[r2SCAN] Na2Zn(OH)4 (P21/c): frequency-pressure slope of the highest phonon mode = -4.0 cm-1/GPa, mode Grüneisen parameter γ of the highest optical phonon = -0.04, lowest Grüneisen parameter among modes from 50 cm-1 upward = -0.31, elastic bulk modulus = 35 GPa
[r²SCAN+U] Sc2V3O8 (P-1): frequency-pressure slope of the highest phonon mode = 4.5 cm-1/GPa, mode Grüneisen parameter γ of the highest optical phonon = 1.20, lowest Grüneisen parameter among modes from 50 cm-1 upward = 0.58, elastic bulk modulus = 187 GPa
[r2SCAN] YRhSi (Pnma): frequency-pressure slope of the highest phonon mode = 3.4 cm-1/GPa, mode Grüneisen parameter γ of the highest optical phonon = 1.32, lowest Grüneisen parameter among modes from 50 cm-1 upward = 1.0, elastic bulk modulus = 130 GPa
[r2SCAN] wolframite-type MgMoO4 (P2/c): frequency-pressure slope of the highest phonon mode = 4.1 cm-1/GPa, mode Grüneisen parameter γ of the highest optical phonon = 0.64, lowest Grüneisen parameter among modes from 50 cm-1 upward = -0.21, elastic bulk modulus = 141 GPa
[r²SCAN+rVV10] cubic CaAuBi: frequency-pressure slope of the highest phonon mode = 5.3 cm-1/GPa, mode Grüneisen parameter γ of the highest optical phonon = 1.79, lowest Grüneisen parameter among modes from 50 cm-1 upward = 1.79, elastic bulk modulus = 61 GPa
[r2SCAN] Sr2Ti2As2OF2 (I4/mmm): frequency-pressure slope of the highest phonon mode = 11.0 cm-1/GPa, mode Grüneisen parameter γ of the highest optical phonon = 1.60, lowest Grüneisen parameter among modes from 50 cm-1 upward = 0.25, elastic bulk modulus = 76 GPa
[r2SCAN] AgCuGa2O4 (P-6m2): frequency-pressure slope of the highest phonon mode = 5.6 cm-1/GPa, mode Grüneisen parameter γ of the highest optical phonon = 1.22, lowest Grüneisen parameter among modes from 50 cm-1 upward = -1.0, elastic bulk modulus = 161 GPa
[r2SCAN] MnGaGe (P4/nmm): frequency-pressure slope of the highest phonon mode = 4.7 cm-1/GPa, mode Grüneisen parameter γ of the highest optical phonon = 1.41, lowest Grüneisen parameter among modes from 50 cm-1 upward = 1.2, elastic bulk modulus = 75 GPa